Simulation summary

r2SCAN gives monoclinic Y4FeAu (No. 15) a computed band gap of 0.00 eV.

r2SCAN+rVV10 shifted to the HSE06 gap gives Tl2BiScTe4 (P2/m) a refractive index at long wavelengths of 3.75, an electronic permittivity of 14.1, a refractive index at 589 nm of 5.18, a birefringence at long wavelengths of 0.129, a birefringence at 589 nm of 0.479 and an onset of direct absorption at 1 per μm of 1.82 eV.

r2SCAN gives tetragonal Cs2AgHgF6 (No. 139) a mean Bader basin volume (Cs) of 33.3 Å³, a mean Bader basin volume (Ag) of 15.2 Å³, a mean Bader basin volume (Hg) of 17.9 Å³ and a mean Bader basin volume (F) of 14.9 Å³.

r2SCAN predicts that cubic Sc2NiPt (No. 225) has a mean Bader charge (Sc) of 1.60 e, a mean Bader charge (Ni) of -1.04 e and a mean Bader charge (Pt) of -2.15 e.

r2SCAN+rVV10 gives monoclinic Cs2TaCl4F2 (No. 12) a nearest neighbours (Ta–F) of 1.91 Å, a nearest neighbours (Ta–Cl) of 2.45 Å and a nearest neighbours (Cs–F) of 3.24 Å.

r2SCAN gives tetragonal La2TiIr4Si3 (No. 115) an electrons per atom (filled shells, Ir 5d) of 8.0, a band centre from the Fermi level (filled shells, Ir 5d) of -3.33 eV, an electrons per atom (filled shells, Si 3p) of 2.8 and a band centre from the Fermi level (filled shells, Si 3p) of -4.04 eV.

r2SCAN+rVV10 shifted to the HSE06 gap gives rhombohedral Sn(SeO3)2 (tin(IV) selenite) (No. 146) a refractive index at long wavelengths of 1.88, an electronic permittivity of 3.53, a refractive index at 589 nm of 1.92, a birefringence at long wavelengths of 0.178, a birefringence at 589 nm of 0.191 and a Abbe number of 33.

r2SCAN predicts that tetragonal RbCuMnSe2 (No. 119) has a volume of 24.0 Å³/atom.

r2SCAN gives monoclinic Ir2Zn3 (No. 12) a mean Bader charge (Ir) of -0.70 e and a mean Bader charge (Zn) of 0.47 e.

r2SCAN gives Ta2Ru3 (I4/mmm) a volume of 15.6 Å³/atom.

r2SCAN predicts that hexagonal Sc3Hf3FeAs2 (No. 189) has a nearest neighbours (Hf–Fe) of 2.59 Å, a nearest neighbours (Hf–As) of 2.85 Å and a nearest neighbours (Sc–As) of 2.92 Å.

r2SCAN gives NiPdCuAu (I-4m2) a states at Fermi level with spin-orbit coupling of 0.63 per eV per atom.

r2SCAN gives MnCoNiIn (F-43m) a states at the Fermi level per eV per atom of its element (Mn 3d) of 0.29, a states at the Fermi level per eV per atom of its element (Co 3d) of 0.33, a states at the Fermi level per eV per atom of its element (Ni 3d) of 0.21, a states at the Fermi level per eV per atom of its element (In 5s) of 0.038 and a states at the Fermi level per eV per atom of its element (In 5p) of 0.23.

r2SCAN+rVV10 gives orthorhombic In6GaBi2 (No. 38) a reflectance (450 nm) of 79 %, a reflectance (550 nm) of 79 %, a reflectance (633 nm) of 78 % and a reflectance (650 nm) of 78 %.

r2SCAN gives tetragonal MgAu4Zn2 (No. 139) a states at Fermi level with spin-orbit coupling of 0.27 per eV per atom.

r2SCAN predicts that orthorhombic Sc2Zn5In (No. 63) has a computed band gap of 0.00 eV.